| Crystal | Symmetry | System | Method | Calculated smallest valence-to-conduction band gap at the same k-point [eV] |
|---|---|---|---|---|
| NaBC | P63/mmc | (11-20) surface, 7.0 Å film | HISS | 2.069 |